First-principles data

a single Ni adatom on Al(111) | r²SCAN+rVV10 | energy change on exchange with a surface atom: -1.169 eV
gaseous (3-aminopropyl)triethoxysilane (APTES), C atom (bonded to 2 H, O and C; one of 3 alike), isolated molecule | r²SCAN+rVV10 | minimum bond distance r_min(C–H): 1.09 Å | d_max(C–H): 1.10 Å | bonded C–O distance: 1.43 Å | d_C-C: 1.51 Å
Al3Ti (I4/mmm, tetragonal), free-standing (112) nanofilm (thickness 0.69 nm), D022 structure, 3 atomic layers | PBEsol on rescaled r²SCAN geometries (remark: functionals differ widely on its moments) | electronic density of states at the Fermi energy, N(EF): 0.942 states/(eV atom)
neutral Na atom interacting with a neutral S atom in vacuum, state: lowest found, energy reference: free atoms | scalar-relativistic CCSD(T) (remark: not checked against measurements) | interaction energy at a separation of 0.9 Å: 62.90 eV | interaction energy at a separation of 1 Å: 41.57 eV | interaction energy at a separation of 1.1 Å: 28.45 eV | interaction energy at a separation of 1.2 Å: 19.93 eV | interaction energy at a separation of 1.3 Å: 14.00 eV | interaction energy at a separation of 1.4 Å: 9.573 eV